{"formula": "CdPt3O6", "sg": "Cmmm", "xc": "DFT (r2SCAN)", "m_h* along c [mₑ]": 0.29, "effective mass of holes in the b direction [mₑ]": 35}
{"formula": "permanganate of potash (KMnO₄)", "sg": "Pnma", "xc": "DFT (r2SCAN)", "effective mass of holes in the b direction [mₑ]": 2.7, "m_h* along c [mₑ]": 7.6, "hole effective mass along the a axis [mₑ]": 29}